DFT results

A Cd_{Bi} center in Zr2BiAs (space group P63/mmc) (1 in every 8 substituted) was studied in HSEsol, where its average DOS within approximately ±0.4 eV of the Fermi level equals 0.337 states/eV per atom. Within DFT-PBEsol, discandium carbide (space group R-3m) is found to have an average DOS within approximately ±0.4 eV of the Fermi level of 0.759 states/eV per atom. Within DFT-PBEsol, a Rh_{Ir} center (next to 8 Ir and 4 Ni) in Ir3Ni4 (space group I4/mmm) (1 in every 15 substituted) is found to have an average DOS within approximately ±0.4 eV of the Fermi level of 1.555 states/eV per atom. Within DFT-r2SCAN, Ba2Au4AgSi3 (space group P-4m2) is found to have an average DOS within approximately ±0.4 eV of the Fermi level of 0.386 states/eV per atom. W substituting for Ta in Cr2Ta2C3 (space group P-1) (1 in 10) was studied in DFT (LDA), where its average DOS within approximately ±0.4 eV of the Fermi level equals 0.528 states/eV per atom. Within DFT-r2SCAN, SrAg2GaSn (space group I4mm) is found to have an average DOS within approximately ±0.4 eV of the Fermi level of 0.409 states/eV per atom. A neutral Zn_{La} center in La2Zn3GaGe4 (space group P-4m2) (simulation box of 30 atoms) was studied in DFT-PBEsol, where its average DOS within approximately ±0.4 eV of the Fermi level equals 0.312 states/eV per atom. Within DFT-PBEsol, a neutral v_{Zn} center (site 1 of 3) in Ca2Zn4InGa3 (space group P-4m2) (simulation box of 30 atoms) is found to have an average DOS within approximately ±0.4 eV of the Fermi level of 0.366 states/eV per atom.